Simulation summary

When La2Rh4PtGe3 (P-4m2) is calculated with r2SCAN meta-GGA, the L* (CIELAB colour) is 77, the CIELAB a* is 1, the colour coordinate b* is 6 and the C* (CIELAB color) is 6.